Calculated properties

Crystal & Symmetry & Method & Shear modulus (Hill average) [GPa] & Young's modulus (Hill average) [GPa] & Poisson's ratio (Hill average) \\
\hline
BiSbTe3 & P2/m, #10 & PET-MAD-S 1.6+D3(BJ) (machine-learned potential) & 15.71 & 39.75 & 0.265 \\